First-principles data

bare (110) face of GaAs, surface As atom (bonded to 3 Ga, and to Mo of the adsorbate; 0.3 Å below the adsorbate-free surface's top heavy atom) beside intact adsorbed MoO2Cl2, 0.74 nm⁻² coverage
functional: r2SCAN ΔSCF on r2SCAN+rVV10 geometries
remark: its lab check passed, but had no case like this
core-level As 3d5/2 binding-energy shift (relative to the substrate's own line): 0.27 eV
initial-state part of the As 3d5/2 shift (relative to the substrate's own line): 0.28 eV
final-state (screening) part of the As 3d5/2 shift (relative to the substrate's own line): -0.01 eV